{"formula": "orthorhombic PdNiIn4", "sg": "Fmmm, orthorhombic", "case": "neutral indium self-interstitial (In_{i}), 24-atom cell, from the pure elements", "xc": "PBEsol", "formation enthalpy [eV]": 1.61}
{"formula": "hexagonal CuAl5", "sg": "P-6m2, hexagonal", "case": "neutral copper on the aluminum site (Cu_{Al}) (site 2 of 3), 24-atom cell, Cu-rich", "xc": "PBEsol", "formation enthalpy [eV]": -0.05}
{"formula": "tetragonal IrPt2Al3", "sg": "I4/mmm, tetragonal", "case": "neutral aluminum-site vacancy (V_{Al}) (next to 4 Al, 4 Ir and 4 Pt), 24-atom cell, from the pure elements", "xc": "PBEsol", "formation enthalpy [eV]": 2.00}
{"formula": "monoclinic YCuSe2", "sg": "P21/c, monoclinic", "case": "neutral copper-site vacancy (V_{Cu}), 32-atom cell, from the pure elements", "xc": "PBEsol", "formation enthalpy [eV]": 0.44}
{"formula": "rhombohedral elemental ruthenium (Ru)", "sg": "R-3m, rhombohedral", "case": "neutral vacancy (V_{Ru}) (site 2 of 2), 36-atom cell, from the pure elements", "xc": "HSE06", "remark": "doubtful: it includes the strain energy of another functional's geometry", "formation enthalpy [eV]": 3.13}
{"formula": "rhombohedral Cd3ZnSe3Te", "sg": "R3m, rhombohedral", "case": "neutral selenium on the tellurium site (Se_{Te}), 32-atom cell, from the pure elements", "xc": "PBEsol", "formation enthalpy [eV]": -0.48}
{"formula": "monoclinic Nb6Mo5Ge", "sg": "C2/m, monoclinic", "case": "neutral germanium on the molybdenum site (Ge_{Mo}) (site 2 of 3), 24-atom cell, from the pure elements", "xc": "AM05", "remark": "doubtful: it includes the strain energy of another functional's geometry", "formation enthalpy [eV]": -0.21}
{"formula": "monoclinic Hf6NbC4N3", "sg": "Cm, monoclinic", "case": "neutral hafnium-site vacancy (V_{Hf}) (site 5 of 6), 42-atom cell, from the pure elements", "xc": "PET-MAD-S 1.6 (machine-learned potential)", "formation enthalpy [eV]": 5.34}
{"formula": "tetragonal RbLi2SbSe4", "sg": "I-42m, tetragonal", "case": "neutral antimony-site vacancy (V_{Sb}), 64-atom cell, from the pure elements", "xc": "AM05", "remark": "doubtful: it includes the strain energy of another functional's geometry", "formation enthalpy [eV]": 2.24}
{"formula": "Na2LiCoH6", "sg": "P-3m1", "case": "neutral Li-on-Co antisite, 60-atom cell, from the pure elements", "xc": "r²SCAN+rVV10", "formation enthalpy [eV]": 5.05}
{"formula": "tetragonal SrRuZnP", "sg": "P4/nmm, tetragonal", "case": "neutral ruthenium-site vacancy (V_{Ru}), 32-atom cell, from the pure elements", "xc": "vdW-DF2", "remark": "doubtful: it includes the strain energy of another functional's geometry", "formation enthalpy [eV]": 0.64}
{"formula": "orthorhombic Nb3As2P", "sg": "Imm2, orthorhombic", "case": "neutral arsenic on the phosphorus site (As_{P}), 36-atom cell, from the pure elements", "xc": "SevenNet-0 (machine-learned potential)", "formation enthalpy [eV]": 0.78}